zinc indium aluminum telluride (ZnInAlTe4) (space group I-4, tetragonal), aluminum-site germanium (GeAl), 1 of 5 replaced
functional: DFT-r2SCAN
net spin moment of the cell: 1 μB
largest spin moment on one atom: 0.119 μB

gadolinium niobate (space group C2/c, monoclinic), niobium-site rhenium (ReNb), 25% Re substitution
functional: DFT-PBEsol
net spin moment of the cell: 30 μB
largest spin moment on one atom: 6.893 μB

sodium actinium yttrium selenide (Na2AcYSe4) (space group P2/m, monoclinic), neutral selenium vacancy (VSe) (next to 2 Ac, 3 Na and 1 Y), 32-atom host supercell
functional: DFT-r2SCAN
net spin moment of the cell: 0.000 μB
largest spin moment on one atom: 0.103 μB

cadmium mercury zinc sulfide (CdHgZn2S4) (space group P-42m, tetragonal), neutral mercury vacancy (VHg), 32-atom host supercell
functional: DFT-PBEsol
remark: doubtful: the moment doesn't fit the electron count, so bands are partly filled on this k-mesh
net spin moment of the cell: 0.886 μB
largest spin moment on one atom: 0.089 μB